Computed values

Formula & Space group & Functional & Lowest optical phonon at the zone centre (negative if imaginary) [cm⁻¹] \\
\hline
tetragonal intermetallic Sr₄CaZn & P4/mmm, #123 & DFT (PBEsol) & 38.24 \\
TiV2Ru & F-43m & PET-OMAD-S (machine-learned potential) & 226.4 \\